Computed values

According to HSE06, substitutional In on the Ga site adjacent to substitutional Be on the Ga site in β-Ga₂O₃ (C2/m) (charge 0, spin 1/2, on the Ga site with 4 O at a mean 1.84 Å and the Ga site with 6 O at a mean 2.00 Å, about C1 symmetry, nucleus: Be with 4 O at 1.61 to 1.84 Å, part of the defect, 1.84 Å from the atom with the most spin) has a principal hyperfine value of Be-9, smallest in magnitude of 0.53 MHz, a principal ⁹Be hyperfine coupling of middle magnitude of 3.99 MHz and a largest-magnitude principal ⁹Be hyperfine value of 4.22 MHz. According to HSE06, Be at an interstitial site adjacent to substitutional B on the Ga site in GaN (charge +1, spin 1/2, about Cs symmetry, nucleus: Be with 3 N at 1.62 to 1.80 Å, 1 B at 1.89 Å and 3 Ga at 2.38 to 2.54 Å, part of the defect, 1.89 Å from the atom with the most spin) (remark: this charge is never the stable one) has a principal hyperfine value of Be-9, smallest in magnitude of -1.01 MHz, a principal ⁹Be hyperfine coupling of middle magnitude of 1.10 MHz and a largest-magnitude principal ⁹Be hyperfine value of 1.31 MHz.